Simulation summary

SiGe in Amm2, (010) surface, 9.9 Å film, hydrogen-capped / GGA-PBE / computed bandgap energy: 1.01 eV [observed: Si0.5Ge0.5 (alloy, amorphous): optical gap 1.43 eV (film, hydrogenated a-Si,Ge:H, about 50 at.% Ge, magnetron sputtered, Tauc plot)]
hexagonal MgCo6Si2Ge4 in P-6m2 / GGA-PBEsol / computed bandgap energy: 0.00 eV
monoclinic Al2GeSiO7 in Cm / HSE06@PBE / computed bandgap energy: 5.32 eV
orthorhombic Li2PdO2(010) slab in Immm, 3.8 Å thick layer / AM05 / computed bandgap energy: 1.12 eV